Simulation summary

r²SCAN+rVV10 predicts that Ta4Ni3 [P6/mmm] (remark: the magnetic order is undecided) has a magnetization M of 0.00 μB per atom.

r²SCANh gives Cu16In7Al8AsSe16S16 [#1] a magnetization M of 0.00 μB per atom.

r²SCAN+U predicts that Li2Mn2O3 [#166] has a magnetization M of 0.00 μB per atom.

r²SCAN+rVV10 predicts that CuHg24Cd7Se32 [#8] has a magnetization M of 0.00 μB per atom.

r2SCAN meta-GGA gives Y4SiN3 [#194] a magnetization M of 0.00 μB per atom.

r²SCAN+rVV10 predicts that BaCa2I6 [#162] has a magnetization M of 0.00 μB per atom.

r2SCAN meta-GGA gives Mg6AuIn3 [#11] a magnetization M of 0.00 μB per atom.

r2SCAN meta-GGA gives Ca2Pt7HgP3 [#119] a magnetization M of 0.00 μB per atom.

r2SCAN meta-GGA predicts that FePd2Au [#123] has a magnetization M of 0.00 μB per atom.

r2SCAN meta-GGA gives ThB12 [#225] a magnetization M of 0.00 μB per atom.

r2SCAN meta-GGA gives CdAl4As3PSe [#160] a magnetization M of 0.00 μB per atom.

r2SCAN meta-GGA gives ZnBeTe2 [I-42d] a magnetization M of 0.00 μB per atom.

r2SCAN meta-GGA gives DyNiGe2 [#63] (remark: 4f moments left out) a magnetization M of 0.00 μB per atom.

r²SCAN+U predicts that La3WO7 [#11] has a magnetization M of 0.00 μB per atom.

r2SCAN meta-GGA gives CoPdSi [P4/nmm] (remark: the magnetic order is undecided) a magnetization M of 0.10 μB per atom.

r²SCANh predicts that Ga16Mo7O42(SO6) [Fmmm] has a magnetization M of 0.00 μB per atom.

r²SCAN+U gives CaLaFeWO6 [#4] a magnetization M of 0.00 μB per atom.

r²SCAN+U predicts that SrBiVO5 [Pbca] has a magnetization M of 0.00 μB per atom.

r²SCAN+rVV10 gives SbAs3Se6 [#11] a magnetization M of 0.00 μB per atom.

r²SCAN+rVV10 predicts that ordered K0.5Na1.5Ga2Se3 [#12] has a magnetization M of 0.00 μB per atom.

HSE06 hybrid DFT predicts that CuMg2InSe4 [I-42m] has a magnetization M of 0.00 μB per atom.

r²SCANh gives ScGa3Nb12O36 [#8] a magnetization M of 0.00 μB per atom.

r2SCAN meta-GGA predicts that TiBe3Cd4Sn8P16 [#82] has a magnetization M of 0.00 μB per atom.

HSE06 hybrid DFT gives cubic BaSnO3 [Pm-3m] a magnetization M of 0.00 μB per atom.

r²SCAN0 gives Ca7Mg(O2)8 [P1] a magnetization M of 0.00 μB per atom.

r2SCAN meta-GGA predicts that Pr4CuS3 [#139] (remark: 4f moments left out) has a magnetization M of 0.00 μB per atom.

r2SCAN meta-GGA gives Zr3GeO [#63] a magnetization M of 0.00 μB per atom.

r2SCAN meta-GGA predicts that BaZr5O11 [#14] has a magnetization M of 0.00 μB per atom.

r2SCAN meta-GGA predicts that Ba3InN [#12] has a magnetization M of 0.00 μB per atom.

r²SCAN+rVV10 predicts that SrCaMgSi2O7 [#4] has a magnetization M of 0.00 μB per atom.

r²SCAN+rVV10 gives Li2CeCl6 [#162] a magnetization M of 0.00 μB per atom.

r²SCAN+U predicts that CrGeO4 [#109] has a magnetization M of 0.33 μB per atom.